Calculated properties

Si(100)-(2×1), with one H on each dimer atom, etch step (*Si)2(*SiH)SiF + HF(g) → (*Si)(*SiH)SiF2 + *SiH (HF breaking the Si-Si back bond; doped with P; P in place of a subsurface Si, two bonds from the site), 1.18 nm² cell | r²SCAN+rVV10 (remark: this method missed its lab check on barriers; a state is metallic, and so sensitive to the k-mesh; for very heavy doping, and the dopant's effect is uncertain by about 0.1 eV) | ΔE‡ relative to the adsorbed reactants 1.57 eV | energy of the transition state with respect to the infinitely separated reactants 1.16 eV | reverse barrier height 1.87 eV
α-cristobalite SiO₂(101) surface with a single-silanol density of 4.9 nm⁻², reaction O-Fe(C5H5)* + H2O → O-Fe(OH)* + CpH (co-reactant's ligand exchange; following O-H* + FeCp2 → O-Fe(C5H5)* + CpH; the grafted Fe is bonded to one O and one OH of the surface), lateral cell area of 1.63 nm² | r²SCAN+rVV10 (remark: this method missed its lab check on barriers) | activation energy from an intermediate 0.79 eV | ETS − E(separated reactants) -0.24 eV | Eb,rev from an intermediate state 0.98 eV | effective energy barrier including the desorption step (largest climb from any state to any later state) 1.79 eV
hydroxylated m-HfO₂(001) with 7.6 bridging OH per nm², reaction O-H* + O-AlMe(OiPr)* → (O)2Al(OiPr)* + CH4 (later ligand exchange; following O-H* + AlMe2(OiPr) → O-AlMe(OiPr)* + CH4; the grafted Al is bonded to two O and one OH of the surface), lateral cell size 1.06 nm² | RPBE//r²SCAN+rVV10 (remark: r2SCAN+rVV10 missed its lab check on barriers) | activation energy 1.01 eV | reverse barrier height measured from the adsorbed product state 1.18 eV
clean Si0.75Ge0.25(001)-2×1, strained to the lattice of Si (−1.0%), reaction Te (adatom) + Si (top layer) → Te (top layer) + Si (adatom) (an adatom's exchange into the top layer), 2.36 nm² cell | HSE06-D3(BJ)//r²SCAN+rVV10 (remark: not checked against measurements; a bare dimer is flat rather than buckled in some state; one random arrangement of the alloy) | highest minimum-to-saddle barrier 2.01 eV | back-reaction barrier (largest minimum-to-saddle climb) 1.15 eV
NH₂/NH-terminated β-Si₃N₄(0001) (6.0 and 6.0 nm⁻², respectively), reaction N-H* + AlH3(NMe3) → N-AlH2(NMe3)* + H2 (first ligand exchange), lateral cell size 1.50 nm² | RPBE//r²SCAN+rVV10 (remark: r2SCAN+rVV10 missed its lab check on barriers) | barrier height ΔE‡ referenced to the adsorbed reactant state 1.43 eV | barrier height measured from the separated reactants 1.31 eV | reverse barrier height measured from the adsorbed product state 1.55 eV
hydroxylated α-Al₂O₃(0001), with 15.3 bridging OH per nm², reaction O-AlH2(NMe3)* + H2O → O-AlH(OH)(NMe3)* + H2 (co-reactant's ligand exchange; following O-H* + AlH3(NMe3) → O-AlH2(NMe3)* + H2; the grafted Al is bonded to one O and one OH of the surface), lateral cell size 1.37 nm² | HSE06-D3(BJ)//r²SCAN+rVV10 (remark: r2SCAN+rVV10 missed its lab check on barriers) | barrier height ΔE‡ referenced to the adsorbed reactant state 0.56 eV | barrier height measured from the separated reactants -0.09 eV | reverse barrier height measured from the adsorbed product state 1.10 eV
H-covered Ge(001)-2×1, reaction Ga(CH3)3(g) + H* → Ga(CH3)2* + CH4(g) (exchange with a surface group; the two bonds swap partners) at a surface Ge atom, lateral cell area of 2.56 nm² | r²SCAN+rVV10 (remark: not checked against measurements) | forward reaction barrier from the adsorbed state 0.85 eV | ETS − E(separated reactants) 0.38 eV | reverse reaction barrier relative to the adsorbed product state 1.71 eV | effective energy barrier including the desorption step (largest climb from any state to any later state) 0.85 eV
a-Si:H with C_H = 10 at.% (simulation cell: H₁₂Si₁₀₈), reaction Si-H + HCl → Si-Cl + H2 of one molecule with one Si-H bond, reacting bond 1.49 Å long, chosen for a low transition-state energy, attacked atom Si bonded to H (1.49 Å) and three Si (2.40, 2.44, 2.47 Å), leaving atom H bonded to 1 Si | rev-vdW-DF2 on r²SCAN+rVV10 geometries (remark: barely checked against measurements; a learned potential made the glass; other bonds change too; probably about 0.2 eV too low, to judge by coupled cluster on molecules; the highest of 2 saddles; a higher saddle may lie on the way) | transition-state energy above the molecule's lowest state beside the bond 0.90 eV